Computed values

Formula, System, Functional, Remark, "Lowest segregation energy, referenced to a substitutional site in bulk Al (negative values favour segregation) [eV]"
Si at the Σ5 (210)[001] symmetric tilt grain boundary in fcc Al, one solute atom per 0.89 nm², DFT (r2SCAN), this method missed its lab check, -0.34